Task: estimate the DFT-r2SCAN result for an In atom (bonded to 4 O; to 5 O without the defect; 2.83 Å from the defect) at an O vacancy holding one H (charge +1; as H on metal; the missing O was bonded to 3 In and 1 Zn; nearest metals In at 1.8 Å, In at 2.5 Å, In at 2.8 Å, In at 2.9 Å and Zn at 3.0 Å) in low-density amorphous InGaZnO₄ (5.53 g/cm³) (remark: not checked against measurements; a learned potential made the glass; without the cell's charged background, about 0.2 eV higher per unit of positive charge; with the core hole its sign may differ).
Answer: initial-state In 1s binding-energy shift (relative to its element's mean in the defect-free film) 0.18 eV and initial-state In 1s binding-energy shift (relative to the same atom without the defect) 0.10 eV

Q: What does DFT-r2SCAN give for an In atom (with a share of the trapped electrons; neighbours O at 2.06, 2.10 and 2.16 Å; nearest metal In at 2.90 Å; 3.69 Å from the defect) at an O vacancy holding one H (charge -1; as H on metal; the missing O was bonded to 4 In; nearest metals In at 1.8 Å, In at 2.0 Å, In at 2.6 Å, In at 2.8 Å and In at 3.4 Å) in amorphous mixed oxide of indium, gallium and zinc in the atomic proportions 4:1:1 (remark: not checked against measurements; a learned potential made the glass; it may ionize in a larger cell; metals trap two of the electrons, and in HSE06 such forms are almost never as stable as charge +1; without the cell's charged background, about 0.2 eV higher per unit of positive charge; with the core hole its sign may differ)?
A: The initial-state In 1s binding-energy shift (relative to its element's mean in the defect-free film) is 0.15 eV and the initial-state In 1s binding-energy shift (relative to the same atom without the defect) is 0.77 eV.